{"compound": "GaBAl2N4", "space_group": "Pm", "method": "PET-OMat-S (machine-learned potential)", "remark": "doubtful: the cell and its end members may not have kept one structure", "energy of mixing from GaAlN2 and BAlN2 in the Pmn21 structure [meV/atom]": 62.73}